DFT results

[BLYP+D3(BJ)] ordered GaSe₀.₇₅S₀.₂₅ (R3m, No. 160): elastic stiffness constant C13 = 19.24 GPa, elastic stiffness constant C33 = 66.80 GPa, elastic stiffness constant C44 = 18.44 GPa
[PBE+U] SrAl2HfO6 (Imm2) (remark: doubtful): orientationally averaged effective hole mass (harmonic average) = 1.216 m0
[MACE-MPA-0 (machine-learned potential)] TiNbSe2Te2 (Pm): formation energy = -0.8 eV/atom
[DFT-PBE] ordered TiMoSe₀.₅Te₃.₅ (P3m1, No. 156): electronic DOS in a window of about ±0.4 eV centered on the Fermi energy = 0.459 states/eV per atom
[DFT-PBEsol] B3NPAs (P3m1): elastic stiffness constant C33 = 493.7 GPa, elastic stiffness constant C44 = 133.0 GPa, isotropic Poisson ratio (VRH) = 0.251, theoretical Vickers hardness (H_v, empirical model) = 16.39 GPa, longitudinal sound speed in the polycrystalline material = 8.959 km/s, shear sound speed (polycrystalline) = 5.164 km/s
[DFT-PBE] chalcopyrite AgGaS2 (I-42d), started as I-42d (remark: doubtful): orientationally averaged electronic relative permittivity ε_r,∞ = 7.217, orientationally averaged refractive index in the long-wavelength limit = 2.686; vs expt.: electronic permittivity 5.7 (chalcopyrite), refractive index 2.32 (chalcopyrite)
[DFT-PBEsol] FeTe, two-dimensional (2D) nanosheet (remark: doubtful): electronic DOS in a window of about ±0.2 eV centered on the Fermi energy = 0.496 states/eV per atom, DOS spin polarization near E_F = -18.47 %, largest single-site spin moment (m_max) = 1.869 μB
[WC] K₂S₃ (Cmc2₁, No. 36), +3% (001) biaxial strain: calculated E_g^dir = 1.284 eV
[DFT (LDA)] AuPdLi₂ (Fm3̄m, No. 225): V/N = 13 Å3/atom
[PBE+D3(BJ)] InTe (P6₃/mmc, No. 194), -3.6% biaxial strain in (0001), no Poisson relaxation (remark: without LO-TO splitting): ω_max(Γ) = 216 cm⁻¹
[DFT-PBEsol] PtLi₂F₆ (P4₂/mnm, No. 136), +3% biaxial strain in (001), no Poisson relaxation: average nearest-neighbour interatomic distance = 1.979 Å, shortest bond length from Pt to its first coordination sphere = 1.955 Å, longest Pt–X distance (X = first-shell neighbor) = 1.960 Å
[r²SCAN+rVV10] AlAuNi₂Sb₂ (R3m, No. 160), -2.4% (0001) biaxial strain: electronic DOS in a window of about ±0.2 eV centered on the Fermi energy = 0.357 states/eV per atom
[DFT-PBEsol] Co5Mo3 (R32), on the lattice of W5Mo3 (remark: doubtful): electronic DOS in a window of about ±0.2 eV centered on the Fermi energy = 1.248 states/eV per atom
[HSE06@PBE] ordered WS₀.₂₅Te₁.₇₅ (Cm, No. 8): calculated bandgap = 1.0 eV
[DFT-PBE] In₂NiCo₃ (Amm2, No. 38): electronic DOS in a window of about ±0.2 eV centered on the Fermi energy = 1.314 states/eV per atom, DOS spin polarization near E_F = -65.72 %, largest single-site spin moment (m_max) = 1.480 μB
[DFT-PBE] rhombohedral GaLaO₃ (R3̄c, No. 167), +0.75% strain applied along the [0001] axis: average lateral strain = -0.166 %